Calculated properties

r2SCAN gives monoclinic Mo$_3$Cu (space group P2/m, No. 10) a mean distance d$_{avg}$ of the 14 nearest atoms from the Cu site of 2.851 angstrom.